Simulation summary

Compound, Symmetry, System, Functional, Remark, "Lowest frequency of resonant phonon scattering, identified from phase shifts, sharp or broad [THz]"
ZnInGaO4, "R3m, #160", "vanadium substituting for In, ordered model, charge +1, 1 unpaired electron", PBEsol (partly with r2SCAN force constants) + T-matrix, "not checked against measurements; the defect's scattering is probably a little low; a charged defect's resonance can depend on the cell's size; leaves out scattering by the defect's spin or reorientation; the change in the bonds probably reaches beyond the atoms calculated; the real, disordered material conducts heat much less well; sensitive to a small gap between the defect's levels", 2.3
bixbyite In2O3, Ia-3, "interstitial Zn, charge +2", r2SCAN + T-matrix, not checked against measurements; the defect's scattering is probably a little low; a charged defect's resonance can depend on the cell's size, 2.0
wurtzite AlN, P63mc, "As on Al's site, neutral", PBEsol (partly with r2SCAN force constants) + T-matrix, not checked against measurements, 3.3
InAs, -, "As vacancy, charge +3", r2SCAN + T-matrix, not checked against measurements; the defect's scattering is probably a little low; a charged defect's resonance can depend on the cell's size; the host's gap nearly or wholly closes in this functional; a lower structure may have been missed; this charge state may not be the stable one, 1.5
Ge, -, "substitutional Rh atom (Rh_Ge), charge -1", r2SCAN + T-matrix, "not checked against measurements; rough, as its electronic state depends on the k-points", 1.0
GaN, -, "F substituting for N (F_N), neutral, F relaxed off the site, like an interstitial beside a vacancy", HSE06 (partly with r2SCAN force constants) + T-matrix, "not checked against measurements; rough, as an atom is too loosely held to be harmonic", 2.1
MgO, -, "B substituting for Mg (B_Mg), charge +1, B relaxed off the site", PBEsol (partly with r2SCAN force constants) + T-matrix, not checked against measurements; the defect's scattering is probably a little low; a charged defect's resonance can depend on the cell's size, 6.3
zinc-blende ZnSe, F-43m, "B on Zn's site, charge +1", HSE06 (partly with r2SCAN force constants) + T-matrix, not checked against measurements; the defect's scattering is probably a little low; a charged defect's resonance can depend on the cell's size, 3.1
rutile SnO2, P42/mnm, "C on Sn's site, neutral, C relaxed off the site, like an interstitial beside a vacancy", PBEsol (partly with r2SCAN force constants) + T-matrix, not checked against measurements, 2.7
Si, -, "Au interstitial (Au_i), charge +1", r2SCAN + T-matrix, "not checked against measurements; rough, as an atom is too loosely held to be harmonic", 0.87
3C-SiC, -, "Ru substituting for C (Ru_C), neutral", HSE06 (partly with r2SCAN force constants) + T-matrix, "not checked against measurements; from a small supercell, whose images affect the defect strongly", 3.0
α-Ga2O3, "R-3c, #167", "Hf substituting for Ga (Hf_Ga), charge +1", r2SCAN + T-matrix, not checked against measurements; the defect's scattering is probably a little low; a charged defect's resonance can depend on the cell's size, 3.2
alpha-Al2O3, "R-3c, #167", "Zn interstitial (Zn_i), charge +2", HSE06 (partly with r2SCAN force constants) + T-matrix, not checked against measurements; the defect's scattering is probably a little low; a charged defect's resonance can depend on the cell's size, 4.5
GaP, -, "Al interstitial (Al_i), charge +1", r2SCAN + T-matrix, not checked against measurements; the defect's scattering is probably a little low; a charged defect's resonance can depend on the cell's size, 1.9
ZnTe, F-43m, "H on Te's site, charge +1, H relaxed off the site, like an interstitial beside a vacancy", PBEsol (partly with r2SCAN force constants) + T-matrix, not checked against measurements; the defect's scattering is probably a little low; a charged defect's resonance can depend on the cell's size, 2.3
wurtzite BeO, "P63mc, #186", "C substituting for Be (C_Be), charge -2, C relaxed off the site, like an interstitial beside a vacancy", r2SCAN + T-matrix, not checked against measurements; the defect's scattering is probably a little low; a charged defect's resonance can depend on the cell's size, 5.4
zinc blende AlP, "F-43m, #216", "Si interstitial (Si_i), charge +2", HSE06 (partly with r2SCAN force constants) + T-matrix, "not checked against measurements; the defect's scattering is probably a little low; a charged defect's resonance can depend on the cell's size; rough, as an atom is too loosely held to be harmonic", 1.3
c-BN, -, "Cl substituting for N (Cl_N), charge +2", PBEsol (partly with r2SCAN force constants) + T-matrix, "not checked against measurements; the defect's scattering is probably a little low; a charged defect's resonance can depend on the cell's size; from a small supercell, whose images affect the defect strongly", 12
monoclinic HfO2, P21/c, "C on Hf's site, neutral, C relaxed off the site, like an interstitial beside a vacancy", HSE06 (partly with r2SCAN force constants) + T-matrix, not checked against measurements; the host's anharmonic force constants fit less well than usual, 4.4
GaAs, -, "Ga vacancy, charge -3", HSE06 (partly with r2SCAN force constants) + T-matrix, "not checked against measurements; the defect's scattering is probably a little low; a charged defect's resonance can depend on the cell's size; the change in the bonds probably reaches beyond the atoms calculated; from a small supercell, whose images affect the defect strongly; a lower structure may have been missed; this charge state may not be the stable one", 3.8
cubic BAs, F-43m, "Sn on B's site, charge +1", HSE06 (partly with r2SCAN force constants) + T-matrix, "not checked against measurements; from a small supercell, whose images affect the defect strongly", 3.1
zinc-blende BP, F-43m, "W on B's site, charge +1, 2 unpaired electrons", r2SCAN + T-matrix, not checked against measurements; leaves out scattering by the defect's spin or reorientation, 2.8
InP, -, "H interstitial (H_i), charge -1", r2SCAN + T-matrix, "not checked against measurements; the defect's scattering is probably a little low; a charged defect's resonance can depend on the cell's size; rough, as an atom is too loosely held to be harmonic", 0.35
diamond (C), -, "Fe interstitial (Fe_i), neutral, 2 unpaired electrons", r2SCAN + T-matrix, not checked against measurements; leaves out scattering by the defect's spin or reorientation, 7.4